| Compound | Case | Functional | Remark | Last normal stress before it first gives way [GPa] |
|---|---|---|---|---|
| interstitial N at the Σ5 (210)[001] symmetric tilt grain boundary in fcc Cu | one N atom per 0.14 nm² of boundary, pulled along its normal at 0 K with the lateral lattice held, 30-site bicrystal 3.6 Å across at its narrowest with boundaries 12 Å apart | r2SCAN | not checked against measurements | 11.7 |